First-principles data

transition-state theory with Eckart tunneling on ωB97M-V//ωB97X-D3(BJ) predicts that the gas-phase oxidative addition Rh(hfac)(CO) + CH4 -> RhH(hfac)(CH3)(CO) (hfac = hexafluoroacetylacetonate) (hfac: hexafluoroacetylacetonate) (remark: this method missed its lab check on rates; overstated, as the saddle lies below the reactants; may be far slower at low pressure) has a log10 k at 100 °C (high-pressure limit, k in cm³ molecule⁻¹ s⁻¹) of -10.4, a log10 k at 200 °C (high-pressure limit, k in cm³ molecule⁻¹ s⁻¹) of -10.9, a log10 k at 300 °C (high-pressure limit, k in cm³ molecule⁻¹ s⁻¹) of -11.2 and a log10 k at 400 °C (high-pressure limit, k in cm³ molecule⁻¹ s⁻¹) of -11.4.

collision-limit rate theory on CCSD(T)//ωB97X-D3(BJ) predicts that gas-phase ligand exchange between ScBr3 and Ga(CH3)3 to form Sc(CH3)Br2 and Ga(CH3)2Br (remark: not checked against measurements; no saddle was found, and the real rate may be far lower) has a log10 of the upper-bound bimolecular rate constant in cm³/(molecule·s) at 100 °C (high-pressure limit) of -17.2, a log10 of the upper-bound bimolecular rate constant in cm³/(molecule·s) at 200 °C (high-pressure limit) of -15.2, a log10 of the upper-bound bimolecular rate constant in cm³/(molecule·s) at 300 °C (high-pressure limit) of -13.9 and a log10 of the upper-bound bimolecular rate constant in cm³/(molecule·s) at 400 °C (high-pressure limit) of -13.0.

binary-encounter-Bethe (BEB) theory on G0W0 levels//ωB97X-D3(BJ) gives gaseous NiClBr (name: bromochloronickel) (remark: not checked against measurements) an electron collisional ionisation rate coefficient in a Maxwellian plasma with kT_e = 2 eV of 2.1e-16 m³/s, an electron collisional ionisation rate coefficient in a Maxwellian plasma with kT_e = 3 eV of 2e-15 m³/s, an electron collisional ionisation rate coefficient in a Maxwellian plasma with kT_e = 5 eV of 1.4e-14 m³/s and an electron collisional ionisation rate coefficient in a Maxwellian plasma with kT_e = 10 eV of 7.1e-14 m³/s.

r2SCAN with HSE06 band edges gives Bi on Li's site in ferroelectric LiNbO3 (space group R3c) (remark: spin-orbit coupling matters here, and is left out; an unsure finite-size correction; the host's gap is unsure) a charge-state transition level (4+/2+) referenced to the VBM of 1.92 eV and a charge-state transition level (4+/2+) under the CBM of 3.12 eV.

r²SCAN gives interstitial H in amorphous In2O3 (in cells of 150 atoms) (150-atom model no. 4) (remark: a learned potential made the glass; not checked against measurements; the RPA puts such levels lower in energy; the trap may ionise in a larger cell) a thermodynamic (+1/-1) level measured downwards from the conduction band minimum, with the site optimized separately for each charge state of -1.17 eV.

LDA on r2SCAN+rVV10 geometries gives a free-standing (001) film of 6 cation layers cut from α-PbO2-type (Pbcn) GeO2 (indexed on a 4.3 × 5.3 × 4.8 Å cell, 2×1 cell, with 2 H2O taken up on each face per 46 Å² cell) (remark: not checked against measurements) an E − E(bulk P42/mnm rutile + free H2O) at 0 K of 159.7 meV per cation and an energy of the parent bulk crystal relative to bulk rutile (P42/mnm) of 91.3 meV per cation.

HSE06 on r2SCAN geometries predicts that a Zn atom (bonded to 4 O; 3.51 Å from the defect) at an O vacancy (charge 0; the missing O was bonded to 2 In and 2 Zn; nearest metals Zn at 1.6 Å, In at 1.9 Å, In at 2.4 Å, Zn at 2.6 Å and Ga at 3.3 Å) in In-Ga-Zn oxide (amorphous, 1:1:2 metal atomic ratio) (remark: such values missed their lab check; a learned potential made the glass) has a ⁶⁷Zn quadrupole coupling constant (C_Q) of -18.1 MHz.

r²SCAN predicts that the Pt_Si-C_Si associate in diamond cubic silicon (energetically preferred configuration in each charge state) has a relaxation volume ΔV_rel of the -1 charge state, Fermi energy at the valence band edge of -27.5 Å3, a relaxation volume of the defect with charge -1, electron chemical potential at the CBM of -24.6 Å3, a lower bound over defect orientations of the formation energy change per unit tensile biaxial strain in the (001) plane, charge -1, Fermi level at VBM of 185 meV/%, a (dE_f/dε_∥)_max over orientations, (001) biaxial strain, tension positive, q = -1, E_F = E_VBM of 262 meV/%, a rate of change of the formation energy with uniaxial-stress tensile strain along [110], q = -1, Fermi energy at the valence band edge, lowest value over orientations of 46 meV/% and a maximum strain derivative of the defect formation energy over orientations, uniaxial tension along [110], charge state -1, Fermi level at the VBM of 193 meV/%.